Calculated properties

crystal; case; functional; remark; quadrupole coupling C_Q of ¹⁷O [MHz]; field-gradient asymmetry η
low-density amorphous structure of InGaZnO4 at 5.24 grams per cubic centimetre; O atom (bonded to 2 In and 1 Ga at 1.88 to 2.16 Å), defect-free, melt-quenched sample 8; DFT-r2SCAN; "such values missed their lab check; a learned potential made the glass"; 3.41; 0.80